Simulation summary

Q: What does r²SCAN give for ScMg2Ag3 (P4/mmm)?
A: The electric field gradient V_zz at Sc is -0.36 ×10²¹ V/m², the asymmetry parameter η of the Sc EFG tensor is 0.00, the magnitude of C_Q(Sc) is 1.92 MHz, the frequency of the uppermost Sc NQR line is 0.412 MHz, the electric field gradient V_zz at Mg is -0.06 ×10²¹ V/m² and the asymmetry parameter η of the Mg EFG tensor is 0.00.